Crystal & Functional & Remark & Formation energy when neutral (Mo-rich, with Ti from hcp Ti) [eV] & Formation energy when neutral (S-rich, with Ti from hcp Ti) [eV] \\
\hline
Ti_S point defect in suspended monolayer 2H-MoS₂ & r2SCAN+rVV10 & a lower bound, as the guest's own compounds aren't counted; not checked against measurements & 1.27 & 2.65 \\